The etch step *RuOCl + *Cl → RuOCl2(g) (the Ru is an adatom, and takes Cl from the terrace) on Ru(0001) with 6.0 Cl per nm² on its terrace (1.01 nm² cell) was studied in RPBE//r²SCAN+rVV10 (remark: not checked against measurements), where its reaction energy with the adsorbed products as the final state equals -0.04 eV.
The reaction MoO2Cl2 → MoO2Cl* + Cl* at a full inhibitor layer of ethanol (bound by EtOH → C2H5O* + ½ H2; 5.9 per nm²), less one molecule per cell, on clean Mo(110) surface (A = 1.54 nm² per cell) was studied in optB88-vdW//r²SCAN+rVV10 (remark: not checked against measurements; the reference layer relaxed to a lower form), where its reaction energy with the products still adsorbed, referenced to the separated reactants equals -3.91 eV.